Computed values

Within r2SCAN+rVV10, ThSe2Br2 (No. 12) is found to have an elastic constant (C11) of 35.4 GPa, an elastic constant (C12) of 21.3 GPa, an elastic constant (C13) of 5.8 GPa, an elastic constant (C22) of 50.0 GPa, an elastic constant (C23) of 11.2 GPa and an elastic constant (C33) of 23.4 GPa.